Simulation summary

* AlLuSi2 (P-3m1): DFT-HSE06 ΔEf -0.40 eV per atom
* RbSbSr (P6_3/mmc): SCAN+rVV10 harmonic mean of the directional hole effective masses 0.182 m0